{"compound": "triclinic Tl23Cu8MoBr48", "space_group": "P1", "method": "r2SCAN+U+rVV10", "shear modulus [GPa]": 8, "tensile modulus [GPa]": 21}
{"compound": "cubic KBaScWO6", "space_group": "F-43m", "method": "DFT (r2SCAN)", "mean atomic volume [A^3/atom]": 13}
{"compound": "Cu2NS4", "space_group": "Pca21", "method": "r2SCAN+rVV10", "magnetic moment [μB/atom]": 0.0}
{"compound": "tetragonal La3AuO4", "space_group": "P4/mmm", "method": "DFT (r2SCAN)", "calculated bandgap energy [eV]": 1.6}